{"compound": "H/Ge(111) at a coverage of one H on every top-layer Ge atom", "system": "etch step Br2(g) → Br (on a further Ge) + Br (on a further Ge), with the surface's Ge-Ge and Ge-Ge parted, and Ge-H formed (the first reaction of Br2 near the Ge-Ge back bond of (*Ge)GeBr3), 1.25 nm² slab model", "method": "r2SCAN+rVV10", "scissile Br–Br bond length in the transition-state geometry [Å]": 2.70, "ν_imag(TS) (lower bound) [1/cm]": 318}